SevenNet-0 (machine-learned potential) gives the (1 1 0) face of 3C-SiC (F-43m) (6.2 Å film, hydrogen-capped) a surface energy referenced to the bulk and molecular H2 of -0.185 J m⁻².
GGA-PBE gives the (1 1 0) face of zinc-blende Si0.5Ge0.5 (F-43m) (4.0 Å film, hydrogen-capped) a surface energy referenced to the bulk and molecular H2 of 0.197 J m⁻².
r2SCAN meta-GGA gives the (11-20) face of 2H-Ge (4.0 Å film, hydrogen-capped) (remark: doubtful: it includes the strain energy of another functional's geometry) a surface energy referenced to the bulk and molecular H2 of 0.345 J m⁻².
MACE-MPA-0 (machine-learned potential) predicts that the (0 0 1) face of diamond cubic Si (Fd-3m) (21.7 Å film, hydrogen-capped) has a surface energy referenced to the bulk and molecular H2 of 0.525 J m⁻².